Simulation summary

r2SCAN+rVV10 predicts that BaSiP2 (I-42d, #122) has a Pugh's ratio B/G of 1.84, a longitudinal wave speed cL of 5.18 km s⁻¹, a transverse elastic wave velocity vt of 2.91 km s⁻¹, a Debye-averaged speed of sound of 3.23 km s⁻¹, a Debye temperature of 332 K and a κph,min of 0.73 W/m-K.
r²SCAN gives NiMnZr4P2 (Pm, #6) a NN Ni–P separation of 2.30 Å, a NN Mn–P separation of 2.38 Å, a NN Zr–Ni separation of 2.70 Å and a NN Zr–P separation of 2.71 Å.